Computed values

We ran LAK on r2SCAN geometries on an O atom (bonded to 3 In and 1 Zn; 2.48 Å from the defect) at an O vacancy (charge +2; the missing O was bonded to 1 In, 1 Ga and 2 Zn; nearest metals Ga at 2.3 Å, Zn at 2.3 Å, Zn at 2.5 Å, In at 2.6 Å and Zn at 3.1 Å) in amorphous phase of In-Ga-Zn-O with 3:2:1 cation stoichiometry (remark: such values missed their lab check; a learned potential made the glass) and found that its quadrupole coupling C_Q of ¹⁷O is -1.83 MHz.

We ran LAK on r2SCAN geometries on an O atom (bonded to 3 Ga; 2.64 Å from the defect) at an O vacancy holding one H (charge +1; as H on metal; the missing O was bonded to 3 Ga; nearest metals Ga at 1.7 Å, Ga at 1.8 Å, Ga at 2.6 Å, Ga at 3.3 Å and Ga at 3.4 Å) in a-GaZnO (Ga:Zn = 5:1) (remark: such values missed their lab check; a learned potential made the glass; includes a lasting rearrangement of the glass) and found that its quadrupole coupling C_Q of ¹⁷O is 2.83 MHz.

When an In atom (neighbours O at 2.04, 2.06, 2.17, 2.22 and 2.57 Å; nearest metal Ga at 3.23 Å; 4.25 Å from the defect) at an O vacancy holding one H (charge 0; as H on metal; the missing O was bonded to 1 In, 1 Ga and 1 Zn; nearest metals In at 1.9 Å, Ga at 1.9 Å, Zn at 2.3 Å, Ga at 3.5 Å and Ga at 3.7 Å) in amorphous phase of In-Ga-Zn-O with 1:4:1 cation stoichiometry is calculated with r²SCAN (remark: a learned potential made the glass; it may ionize in a larger cell; this form is never the stable one in HSE06), the net s spin on the atom (in its PAW sphere) is 0.029 electrons, the net p spin on the atom (in its PAW sphere) is 0.003 electrons and the net d spin on the atom (in its PAW sphere) is 0.000 electrons.

When the reaction O-SiH2(NHtBu)* + H2O → O-SiH2(OH)* + tBuNH2 (co-reactant's ligand exchange; following O-H* + SiH2(NHtBu)2 → O-SiH2(NHtBu)* + tBuNH2; the grafted Si is bonded to two O of the surface) on hydroxylated monoclinic HfO₂(1̄11) with 2.3 terminal and 2.3 bridging OH/nm² (A = 1.31 nm² per surface cell) is calculated with transition-state theory on ωB97M-V//r2SCAN+rVV10 (remark: r2SCAN+rVV10 missed its lab check on barriers; a higher saddle may lie on the way; the barrier may be largely the molecule's release from another site), the log10 of the rate of crossing the barrier in s⁻¹ (from the gas at 1 Torr, per free site, 400 °C) is -4.0, the log10 of the rate constant of crossing the barrier in s⁻¹ (from the adsorbed state, 100 °C) is -15.0, the log10 of the rate constant of crossing the barrier in s⁻¹ (from the adsorbed state, 200 °C) is -9.1, the log10 of the rate constant of crossing the barrier in s⁻¹ (from the adsorbed state, 300 °C) is -5.2 and the log10 of the rate constant of crossing the barrier in s⁻¹ (from the adsorbed state, 400 °C) is -2.5.

When a Ga atom (bonded to 4 O; 3.66 Å from the defect) at interstitial H (charge -1; as a hydroxyl; nearest metals In at 2.5 Å, In at 2.6 Å, In at 2.7 Å, In at 2.7 Å and In at 3.0 Å) in amorphous phase of In-Ga-Zn-O with 10:1:1 cation stoichiometry is calculated with r²SCAN (remark: such values missed their lab check; a learned potential made the glass; it may ionize in a larger cell; metals trap two of the electrons, and in HSE06 such forms are almost never as stable as charge +1; includes a lasting rearrangement of the glass), the quadrupole coupling C_Q of ⁷¹Ga is 14.8 MHz and the field-gradient asymmetry η is 0.09.

We ran ωB97M-V//ωB97X-D3(BJ) on the gas-phase dissociation CrCp(NH2)⁻ → CrCp + NH2⁻ (remark: not checked against measurements) and found that its dissociation energy at 0 K is 3.28 eV.

When a short-circuited CoSi₂(001)/Hf₀.₅Zr₀.₅O₂(001)/CoSi₂(001) capacitor with a ferroelectric Pca2_1 film and Si-terminated electrodes (8 cation planes thick, ordered alloy, fluorite-type CoSi2 strained to fit the film, abrupt single-domain model, polarization counted from cubic fluorite, with 1/2 O added for each outermost cation at its top interface) is calculated with PBEsol on r2SCAN+rVV10 geometries (remark: not checked against measurements; the electrode is strained by up to 5.1%), the difference between the polarities in the two interfaces' mean electron barrier (polarized up minus down) is -0.78 eV and the energy difference between the polarities (polarized up minus down) is 0.00 J/m².

When the reaction O-SiH2(NHtBu)* + NH3 → O-SiH(NH2)(NHtBu)* + H2 (co-reactant's ligand exchange; following O-H* + SiH2(NHtBu)2 → O-SiH2(NHtBu)* + tBuNH2; the grafted Si is bonded to one O of the surface) on α-cristobalite SiO₂(101) surface with 4.9 single silanol groups/nm² (in-plane supercell area of 1.63 nm²) is calculated with r2SCAN+rVV10 (remark: not checked against measurements), the adsorption energy before reaction (negative if bound) is -0.68 eV and the reaction energy (from the separated reactants to the separated products) is -0.79 eV.

When a V_As–H complex near the interface of Al₂O₃ with Ga-terminated GaAs(001) (d = 1.7 Å into GaAs, measured from interface 1 (Al₂O₃ on the upper, cation-terminated (001) face of GaAs)) is calculated with HSE06 (remark: one site in one model; one charge is only metastable; the passivant doesn't stay bonded at the defect; includes a wider rearrangement of the stack; its depth differs with its charge; this method missed its lab check), the transition level above valence band of GaAs (+4/+2) is -0.54 eV, the transition level above valence band of GaAs (+3/+2) is -1.41 eV and the transition level above valence band of GaAs (0/-2) is 1.53 eV.

When a scandium-on-aluminum substitution complexed with an yttrium-on-aluminum substitution in AlN (charge -1, spin 1/2, about C1 symmetry, nucleus: Al with 4 N at 1.86 to 1.93 Å, 3.04 Å from the atom with the most spin) is calculated with HSE06 (remark: the isotropic part lacks core polarization), the principal ²⁷Al hyperfine value (smallest in size) is 2.98 MHz, the principal ²⁷Al hyperfine value (middle in size) is 3.04 MHz and the principal ²⁷Al hyperfine value (largest in size) is 24.1 MHz.

We ran HSE06 on a palladium-on-hafnium substitution in HfZrO₄ (P2₁) (atomically ordered alloy) (remark: less sure for a partly filled d or f shell; a charge may not be stable; the carriers may be the host's own; the host's gap may be too narrow) and found that its transition level above valence band (+2/+1) is 0.69 eV and its transition level below conduction band (+2/+1) is 5.04 eV.

When the etch step (*N)2(*NH)SiF + HF(g) + NH3(g) → (*N)(*NH)SiF2 + *NH + NH3(g) (HF breaking the Si-N back bond (to *N), with NH3 as the proton's relay) on β-Si₃N₄(0001) surface with 6.0 F atoms and 6.0 NH groups per nm² (simulation cell of 1.50 nm²) is calculated with transition-state theory on r2SCAN+rVV10 (remark: this method missed its lab check on barriers), the log10 of the rate constant of crossing the barrier in s⁻¹ (from the adsorbed state, 25 °C) is -8.8, the log10 of the rate constant of crossing the barrier in s⁻¹ (from the adsorbed state, 250 °C) is 0.1 and the log10 of the rate constant of crossing the barrier in s⁻¹ (from the adsorbed state, 600 °C) is 4.8.